HISS gives MoGeSi (space group F222, orthorhombic) (in the TiGeSi lattice) (remark: doubtful) a calculated min. direct gap of 0.759 eV.
r2SCAN+rVV10 predicts that MoSnS2Se2 (space group P-6m2, hexagonal) (in the TiMoS2Se2 lattice) has a calculated min. direct gap of 1.185 eV.
r²SCAN predicts that GaZn2AgSe4 (space group I-42m, tetragonal) (+1.2% uniaxial deformation along [110]) has a calculated min. direct gap of 1.242 eV.
WC predicts that Ga2B4As3Sb3 (space group P3m1, trigonal) has a calculated min. direct gap of 0.300 eV.
GGA-PBEsol predicts that Al4NPAs2 (space group I-4, tetragonal) has a calculated min. direct gap of 0.866 eV.
As measured, AgInS2 (chalcopyrite, I-42d) has a band gap of 1.88 eV (300 K, direct). HSE gives CuAu-type silver indium sulfide a calculated min. direct gap of 1.332 eV.
M06-SX predicts that InYSe2 (space group R-3m, rhombohedral) has a calculated min. direct gap of 2.223 eV.
In the lab, unstrained Sc2O3 (cubic, Ia-3) shows a band gap of 6.0 eV. DD-r2SCANH gives scandium oxide (space group R-3, rhombohedral) (in the In2O3 lattice) a calculated min. direct gap of 6.691 eV.
evGW0@PBEsol gives CaSr3Br8 (space group I4/mmm, tetragonal) (+1.5% uniaxial deformation along [001]) a calculated min. direct gap of 6.052 eV.
GGA-PBEsol gives aluminum niobate (space group I-4m2, tetragonal) (initially I-4m2) a calculated min. direct gap of 1.877 eV.
DD-PBE0 gives AlNaMg2Te4 (space group I-42m, tetragonal) (in the Mg2AgAlTe4 lattice) a calculated min. direct gap of 3.714 eV.
Experimentally, ZnSiAs2 (I-42d) has a smallest direct gap of 2.13 eV (300 K, A transition, electroreflectance). HISS gives chalcopyrite ZnSiAs2 (space group I-42d) a calculated min. direct gap of 2.027 eV.